compound  symmetry  case  theory  remark  initial-state P 2p binding-energy shift from the perfect crystal (mean over 4 atoms 2.7 Å from the defect's centre) [eV]  initial-state In 3d binding-energy shift from the perfect crystal (mean over 12 atoms 4.2 Å from the defect's centre) [eV]  initial-state P 2p binding-energy shift from the perfect crystal (mean over 4 atoms 4.9 Å from the defect's centre) [eV]
zinc-blende InP  F-43m  Bi on In's site, charge 0  r2SCAN meta-GGA  such values missed their lab check, which had only other elements; one k-point can split like atoms by about 0.3 eV  -0.08  -0.01  0.03